Calculated properties

We ran HISS on RbYIn2F6 [R3] and found that its calculated band gap is 4.51 eV.